Calculated properties

One Ar atom in amorphous As2Se3 (at one cell's bottleneck, centred 1.71 Å from the nearest atom of the undisturbed glass, closest contact Ar to As 3.07 Å) was studied in r2SCAN+rVV10 (remark: not checked against measurements; a learned potential made the glass; a lower path may be missing; the top is approximate, as no saddle converged), where its ΔZPE (permeation barrier) equals 0.01 eV.